DFT results

A 2D sheet of VSSe (bilayer, parallel stacking, Se over Se) was studied in LDA, where its N(E) within ~0.2 eV of EF equals 0.726 states/eV per atom, its spin polarization near the Fermi level equals 0.91 % and its maximum atom-resolved spin moment equals 0.441 Bohr magnetons.

A sheet of ZrTe2 (two layers, turned 180°, Te over Te) was studied in LDA, where its N(E) within ~0.2 eV of EF equals 0.313 states/eV per atom.

A 2D sheet of tin ditelluride was studied in PBE+D3(BJ) (remark: doubtful), where its N(E) within ~0.2 eV of EF equals 0.482 states/eV per atom.

Within rev-vdW-DF2, a sheet of MgSiS3 (two layers, parallel, S over a deeper S) is found to have a N(E) within ~0.2 eV of EF of 0.329 states/eV per atom and an adhesion energy between the two layers of 0.446 J/m^2.

Within PBE, a 2D sheet of tantalum disulphide (180°-twisted bilayer, S-on-Ta stacking) is found to have a N(E) within ~0.2 eV of EF of 0.744 states/eV per atom.

Within LDA (VWN), a 2D sheet of InYCl2 (180°-twisted bilayer, Cl-on-In stacking) is found to have a N(E) within ~0.2 eV of EF of 0.997 states/eV per atom.

A sheet of PtNiSe2 was studied in rSCAN, where its N(E) within ~0.2 eV of EF equals 0.592 states/eV per atom.

Within LDA, a 2D sheet of TiSSe (bilayer, 0° twist, S atop Ti) is found to have a N(E) within ~0.2 eV of EF of 0.267 states/eV per atom.

Within PBE+D3(BJ), a 2D sheet of TiSeTe (bilayer, 0° twist, Se atop Ti) is found to have a N(E) within ~0.2 eV of EF of 0.437 states/eV per atom and an adhesion energy between the two layers of 0.479 J/m^2.

A 2D sheet of SnSTe (bilayer, parallel stacking, Te over Te) was studied in rev-vdW-DF2, where its N(E) within ~0.2 eV of EF equals 0.420 states/eV per atom and its adhesion energy between the two layers equals 0.314 J/m^2.

A 2D sheet of tantalum(IV) selenide was studied in PBE+D3(BJ), where its N(E) within ~0.2 eV of EF equals 0.802 states/eV per atom.

Within r2SCAN+D3(BJ), a 2D sheet of iridium(IV) oxide (double layer, interlayer rotation 180°, O–O eclipsed across the interface) is found to have a N(E) within ~0.2 eV of EF of 0.806 states/eV per atom and an adhesion energy between the two layers of 0.249 J/m^2.

Within LDA+SOC, a 2D sheet of ZrSeTe is found to have a N(E) within ~0.2 eV of EF of 0.278 states/eV per atom.

Within PBE, a 2D sheet of niobium(IV) sulfide (bilayer, parallel stacking, S over S) is found to have a N(E) within ~0.2 eV of EF of 0.825 states/eV per atom.

Within PBEsol, a 2D sheet of GeBi2SeTe3 (bilayer, 0° twist, Te atop Se) (remark: doubtful) is found to have a N(E) within ~0.2 eV of EF of 0.069 states/eV per atom.

A sheet of TaSTe was studied in PW91, where its N(E) within ~0.2 eV of EF equals 0.780 states/eV per atom.

Within rev-vdW-DF2, a 2D sheet of cobalt(IV) oxide (double layer, interlayer rotation 180°, O–O eclipsed across the interface) is found to have a N(E) within ~0.2 eV of EF of 0.837 states/eV per atom, a spin polarization near the Fermi level of -56.75 %, a maximum atom-resolved spin moment of 0.643 Bohr magnetons and an adhesion energy between the two layers of 0.239 J/m^2.

Within PBE+D3(BJ), a 2D sheet of PtSeTe (bilayer, parallel stacking, Te over Te) is found to have a N(E) within ~0.2 eV of EF of 0.224 states/eV per atom and an adhesion energy between the two layers of 0.706 J/m^2.

A 2D sheet of NbOS was studied in PBE+D3(BJ), where its N(E) within ~0.2 eV of EF equals 1.199 states/eV per atom.

A sheet of HfSTe was studied in optB86b-vdW, where its N(E) within ~0.2 eV of EF equals 0.224 states/eV per atom.

Within PBEsol, a 2D sheet of CdSiSeTe2 (180°-twisted bilayer, Te-on-Se stacking) (remark: doubtful) is found to have a N(E) within ~0.2 eV of EF of 0.380 states/eV per atom.

A sheet of ZrCl (two layers, parallel, Cl over Cl) was studied in PBEsol (remark: doubtful), where its N(E) within ~0.2 eV of EF equals 0.251 states/eV per atom.

Within PBE+D3(BJ), a 2D sheet of HfSeTe (180°-twisted bilayer, Te-on-Se stacking) is found to have a N(E) within ~0.2 eV of EF of 0.211 states/eV per atom and an adhesion energy between the two layers of 0.291 J/m^2.